Computed values

crystal; case; method; remark; Pt 4f7/2 BE (vs. EF, one-point calibration to experiment) [eV]; Pt 4f7/2 chemical shift referenced to the substrate's own Pt 4f7/2 line [eV]
clean (111) surface of platinum; "surface Pt atom (bonded to H and 9 Pt; 0.2 Å above the adsorbate-free surface's top heavy atom) beside reacted HCl (split into Cl (on Pt) and H (on Pt)), coverage 0.94 per nm²"; PBEsol ΔSCF on r2SCAN+rVV10 geometries; other products may be lower; 71.52; 0.46